First-principles data

crystal; symmetry; theory; remark; energy of formation [eV per atom]
tetragonal LuYPAsO8; I-4m2, #119; LDA; doubtful: it includes the strain energy of another functional's geometry; -3.1
MgPb3S2Se2; R-3m; BEEF-vdW; doubtful: it includes the strain energy of another functional's geometry; -0.8
rhombohedral Hf3P4; R-3m, #166; r2SCAN; -; -1.0
tetragonal Pt4CuIr; I422, #97; PBEsol; -; 0.3
KSr2InBr6; R3; r²SCAN+SOC; -; -2.1
SrIr2O6; P-31m; r2SCAN; -; -1.4
tetragonal ZnHg2SnTe4; P-4m2, #115; r2SCAN; -; -0.2
tetragonal PbCaSe2; P4/mmm, #123; HSE06; doubtful: it includes the strain energy of another functional's geometry; -1.4
rhombohedral InCdPS; R3m, #160; vdW-DF2; -; -0.5
Y2SiBr2; R-3m; r²SCAN+D3(BJ); -; -1.7
BaPtInSn2; Imm2; PET-OMAD-S (machine-learned potential); -; -0.7
rhombohedral Cu3IrMg2; R-3m, #166; SevenNet-0 (machine-learned potential); -; -0.3
monoclinic Tl2AgKO2; Cm, #8; r²SCAN+D3(BJ)-ATM; -; -0.7
NbTi2C2N; Amm2; r2SCAN; -; -0.7
cubic ordered Hf0.5Zr0.5Al2; F-43m, #216; PBEsol; -; -0.5
monoclinic ordered SiS0.5Te1.5; Cm, #8; LDA; -; -0.1